formula & system & method & remark & quadrupole coupling C_Q of ¹⁷O [MHz] \\
\hline
low-density non-crystalline InGaZnO4 (mass density 4.75 g/cm³) & O atom (bonded to 2 In and 1 Ga; 3.41 Å from the defect) at an O vacancy holding one H (charge +1; as H on metal; the missing O was bonded to 3 In; nearest metals In at 2.0 Å, In at 2.2 Å, In at 2.3 Å, Ga at 3.2 Å and Zn at 3.6 Å) & HSE06 on r²SCAN geometries & such values missed their lab check; a learned potential made the glass & 5.71 \\